Relaxed structures from a DFT study of an O vacancy near the interface of amorphous SiO2 on monolayer MoS2

They can include metastable forms and reference structures, such as a clean host or a free molecule. Learned potentials proposed many of the starting structures, and made any amorphous part.

A reaction's end (H9Mo16O85S32Si41, charge +1), relaxed in HSE06+D3(BJ):
183
Lattice="12.6898 0 0 0 10.9897 0 0 0 22.2049" pbc="T T T"
S 0.666 0.098 1.578
S 3.835 0.102 1.575
S 7.008 0.1 1.573
S 10.185 0.092 1.57
S 5.429 2.85 1.576
S 8.602 2.843 1.573
S 11.774 2.847 1.572
S 2.252 2.855 1.577
S 0.672 5.597 1.583
S 3.839 5.592 1.587
S 7.015 5.589 1.583
S 10.194 5.588 1.583
S 2.265 8.338 1.617
S 5.426 8.339 1.585
S 8.602 8.342 1.578
S 11.767 8.334 1.583
Mo 0.67 1.931 3.111
Mo 3.841 1.936 3.109
Mo 7.016 1.931 3.112
Mo 10.187 1.926 3.108
Mo 2.255 4.679 3.125
Mo 5.427 4.676 3.119
Mo 8.606 4.67 3.114
Mo 11.775 4.678 3.113
Mo 0.663 7.422 3.126
Mo 3.846 7.417 3.129
Mo 7.023 7.424 3.114
Mo 10.183 7.422 3.117
Mo 2.253 10.183 3.122
Mo 5.423 10.18 3.113
Mo 8.594 10.168 3.108
Mo 11.771 10.169 3.113
S 3.836 0.118 4.645
S 7.012 0.101 4.648
S 10.174 0.087 4.63
S 11.774 2.85 4.631
S 10.184 5.587 4.648
S 5.437 8.341 4.643
S 0.661 0.104 4.655
S 2.255 2.842 4.652
S 5.428 2.843 4.652
S 8.605 2.839 4.651
S 0.662 5.591 4.663
S 3.844 5.586 4.663
S 7.021 5.589 4.65
S 2.254 8.346 4.66
S 8.598 8.34 4.651
S 11.765 8.341 4.656
H 4.916 9.18 6.711
H 11.723 6.676 7.082
O 10.882 1.43 7.167
H 10.829 0.503 7.407
O 4.657 9.819 7.383
O 10.964 3.979 7.73
H 10.221 8.269 7.746
O 11.038 6.66 7.756
O 9.697 9.085 7.806
O 0.562 2.608 7.86
O 7.249 9.93 8.041
Si 11.617 2.541 8.053
Si 5.733 10.3 8.468
Si 10.885 5.306 8.646
O 5.47 0.894 8.752
O 3.05 1.995 8.795
Si 8.416 9.074 8.774
Si 1.497 2.219 9.129
O 7.95 7.567 9.181
O 9.398 5.38 9.303
Si 4.49 1.898 9.53
O 5.107 3.395 9.572
O 6.616 5.416 9.637
O 0.884 0.832 9.744
O 11.399 2.235 9.651
O 12.144 5.229 9.678
Si 8.072 6.13 9.868
O 5.54 9.52 9.87
O 8.731 9.777 10.191
O 1.325 3.383 10.269
Si 5.308 4.785 10.312
O 1.989 5.847 10.269
O 11.177 10.729 10.444
Si 12.129 1.04 10.465
O 3.846 7.643 10.548
Si 0.73 4.852 10.586
Si 3.428 6.148 10.905
Si 4.567 8.998 11.012
O 9.095 1.218 11.113
O 4.359 1.53 11.097
Si 9.685 10.684 11.073
O 3.426 10.099 11.317
O 8.164 6.024 11.487
O 10.664 5.935 11.933
O 12.453 1.452 11.996
Si 3.719 0.477 12.136
O 5.577 4.503 12.099
O 7.016 2.379 12.234
O 9.288 3.647 12.179
O 0.362 5.075 12.162
Si 8.645 2.177 12.323
O 5.467 8.741 12.34
Si 9.272 5.261 12.38
H 4.847 5.041 12.524
O 0.816 10.066 12.488
O 3.408 5.913 12.557
O 12.569 7.642 12.631
O 9.725 10.127 12.595
O 2.37 1.142 12.705
Si 12 6.145 12.807
Si 0.842 0.65 12.889
Si 6.133 3.293 13.188
O 4.773 0.071 13.298
Si 0.774 8.736 13.391
O 2.271 8.097 13.548
Si 5.772 9.803 13.536
O 7.284 10.333 13.532
O 8.957 1.369 13.702
O 4.796 2.723 13.842
Si 8.825 10.726 13.809
O 9.04 5.562 13.934
Si 2.88 6.658 13.947
O 0.399 0.822 14.418
O 7.006 3.927 14.373
O 11.565 6.014 14.365
O 1.728 5.851 14.758
O 0.204 9.199 14.844
O 4.216 6.773 14.851
O 5.505 9.074 14.934
Si 10.086 6.088 15.047
O 9.346 10.14 15.2
O 2.975 3.768 15.33
Si 4.242 2.82 15.38
O 9.492 7.532 15.447
Si 0.412 10.652 15.547
Si 4.853 7.901 15.825
O 3.86 1.361 15.901
Si 6.95 3.706 15.998
Si 1.887 4.763 15.967
O 1.86 10.663 16.241
O 5.377 3.5 16.315
O 10.153 5.098 16.314
Si 9.288 8.916 16.257
O 7.751 2.361 16.406
O 0.62 3.846 16.424
O 11.98 0.059 16.588
O 3.694 8.556 16.732
O 7.608 4.933 16.812
O 5.989 7.307 16.823
Si 2.819 0.738 16.97
O 7.868 9.062 17.043
O 2.424 5.498 17.303
O 10.509 8.941 17.287
O 9.761 1.061 17.478
Si 9.093 4.915 17.521
O 1.965 1.919 17.644
Si 8.571 2.084 17.794
Si 0.726 2.956 17.807
Si 11.292 0.759 17.86
Si 6.719 8.293 17.911
O 3.665 10.913 18.062
O 12.081 2.137 18.17
Si 3.884 9.312 18.159
O 9.224 3.494 18.263
O 5.476 9.159 18.533
O 9.367 6.094 18.551
O 12.685 8.484 18.701
Si 11.176 9.072 18.755
H 7.092 0.774 18.887
Si 2.143 5.241 18.903
O 7.59 1.587 18.97
O 1.118 3.977 18.991
O 2.744 8.728 19.128
O 11.298 10.67 19.072
O 7.486 7.687 19.188
H 4.037 4.189 19.502
O 1.459 6.518 19.573
Si 1.303 8.121 19.606
O 3.53 4.978 19.685
Si 8.96 7.183 19.675
O 10.139 8.302 19.741
O 8.844 6.561 21.146
O 0.934 8.697 21.055
H 8.027 6.148 21.431
H 1.563 8.602 21.779
